Simulation summary

formula	space group	functional	mean atomic volume [Å³ per atom]
hexagonal Mg4IrAuSn2	#187	PET-OMAD-S (machine-learned potential)	20
tetragonal InGa2N3	#119	SCAN+rVV10	13